formula & space group & case & theory & mean EB(Mg 2p3/2) with the core hole included [eV] & range of Mg 2p3/2 core-level binding energies across sites [eV] \\
\hline
LiMgPt2 & Fm-3m & element: Mg & r²SCAN, with a core hole & 47.91 & 0.00 \\